Computed values

[DFT-LDA] Pca2_1 HfO2:Ce (6.25% of cation sites) with the dopants placed in successive adjacent cation planes perpendicular to the polar phase's c axis, stress-free Hf30Ce2O64 supercell, uniform polarization switching through the Pbcm phase, oxygen passing through the cation planes (remark: the same calculation in r2SCAN+rVV10 missed its lab check; real films switch at far lower fields): intrinsic coercive field from the path's steepest slope (forward) = 17.3 MV/cm, intrinsic coercive field from the path's steepest slope (backward) = 17.3 MV/cm
[DFT-LDA] polar Pca2₁ HfO2 with cation-site Y and anion-site F fractions of 3.12% and 1.56% respectively, zero pressure, single Hf31YO63F SQS realization, uniform (no nucleation or domain walls) switching through the tetragonal phase (remark: the same calculation in r2SCAN+rVV10 missed its lab check; real films switch at far lower fields): intrinsic coercive field from the path's steepest slope (forward) = 17.9 MV/cm, intrinsic coercive field from the path's steepest slope (backward) = 17.8 MV/cm
[DFT-LDA] polar o-ZrO2 with 3.12% of the cations replaced by Mg and 1.56% of the O sites left vacant as compensation, (111)-oriented film at 0% epitaxial strain, biaxial, one Zr31MgO63 special quasirandom structure, uniform switching through the Pbcm phase, oxygen ions passing through the cation planes (remark: the same calculation in r2SCAN+rVV10 missed its lab check; real films switch at far lower fields): intrinsic coercive field from the path's steepest slope (forward) = 15.1 MV/cm, intrinsic coercive field from the path's steepest slope (backward) = 14.4 MV/cm
[r²SCAN+rVV10] polar orthorhombic ZrO2 (space group Pca2₁), (001)-oriented film under +3% epitaxial (biaxial) strain, coherent switching by the shift-across (SA) path through Pbcm (remark: this method missed its lab check; real films switch at far lower fields): intrinsic coercive field from the path's steepest slope (forward) = 13.3 MV/cm, intrinsic coercive field from the path's steepest slope (backward) = 13.3 MV/cm